## hexagonal Al1 Mg1 Ni2 (No. 194)
PBEsol results
E_f: -0.32 eV per atom

## CsRbCaBrI3 (Imm2)
LDA results
E_f: -1.97 eV per atom

## monoclinic Au1 Cs1 F6 Rb1 (No. 8)
PET-MAD-S 1.6 (machine-learned potential) results
E_f: -2.07 eV per atom

## monoclinic Hf1 Hg3 N6 Ti2 (No. 12)
HSE06 results
E_f: -0.53 eV per atom

## TiMoGe2Si2 (C2)
MACE-MPA-0 (machine-learned potential) results
E_f: -0.36 eV per atom

## cubic Cr4 Mg1 Mn1 Se8 (No. 216)
LDA results
remark: doubtful: it includes the strain energy of another functional's geometry
E_f: -0.41 eV per atom

## orthorhombic Al1 Bi3 Ga3 N1 (No. 25)
PET-OMat-S (machine-learned potential) results
E_f: 0.00 eV per atom

## orthorhombic Au2 Hf1 Rb2 S4 (No. 21)
TPSS results
remark: doubtful: it includes the strain energy of another functional's geometry
E_f: -0.93 eV per atom